Computed values

crystal  symmetry  case  theory  result
Mg1 S2 Zn1(110) surface  I$\bar{4}$2d  7.8 Å thick film  r2SCAN+D4  theoretical smallest direct gap 3.520 eV
Ga1 Sr1 Zn3  I4mm  neutral vacancy on the Zn sublattice (V$_\text{Zn}$) (5-fold site), 25 atoms per supercell, pure elements as reference  DFT-PBEsol  formation energy 1.04 eV